Calculated properties

When monoclinic Na2ZnGeO4 (space group Pc) is calculated with HSE, the calculated minimum vertical gap between the valence and conduction bands is 4.61 eV.

When tetragonal Be7ZnSn8Sb16 (space group I-4) is calculated with r²SCAN, the magnetic moment per atom is 0.00 μB per atom.

We ran the study of a defect in HSE06 (with r2SCAN's lattice and size correction) on Ru on Ga's site in Ga3AlN4 (space group Pm) and found that its EC − ED (HSE06) is 1.44 eV, its acceptor transition level of the defect above the valence band maximum (HSE06) is 3.15 eV and its deepest defect level from the nearest band edge (HSE06) is 1.44 eV.

We ran r²SCAN on a single beryllium impurity atom in cubic Ni7BeSi16 (space group Fm-3m) (remark: with the Be on Si) and found that its solution energy E_sol of the solute is -0.85 eV, its dopant solution energy at the solubility limit is -0.45 eV, its change in supercell volume induced by a single dopant atom is -7.1 Å³ and its binding energy of the impurity-vacancy pair is -0.74 eV.

We ran r²SCAN on tetragonal Sr8ZrTi7O24 (space group I4mm) and found that its magnetic moment per atom is 0.00 μB per atom.

When AgCd2InS4 (space group Cm) is calculated with r²SCAN, the magnetic moment per atom is 0.00 μB per atom.

When monoclinic BaCa7Ge16O40 (space group C2) is calculated with HSE, the ΔEf is -2.13 eV/atom.

When hexagonal YInO3 (space group P63cm) is calculated with r2SCAN+rVV10, the ΔEf is -2.91 eV/atom.

When the orthorhombic Y2Ni2Bi (010) surface (space group Cmmm) is calculated with the study of adsorption in HSE06+D4 (starting from r2SCAN's structures), the ΔE_ads(OH) at the HSE06-D4 level is -1.59 eV, the adsorption energy of chlorine from HSE06 with the D4 dispersion correction is -2.13 eV and the chlorine adsorption energy minus OH adsorption energy from HSE06 with the D4 dispersion correction is -0.54 eV.

When Co at an interstitial site (Co_i) in triclinic TiSn4O10 (space group P-1) is calculated with the study of a defect in HSE06 (with r2SCAN's lattice and size correction), the deepest defect level from the nearest band edge (HSE06) is 1.67 eV.

When hexagonal SrAg2Al3 (space group P6/mmm) is calculated with r²SCAN, the volume is 20.2 Å3/atom.

We ran GGA-PBEsol on Co2ZnSi (space group Fm-3m) and found that its magnetic moment per atom is 0.00 μB per atom.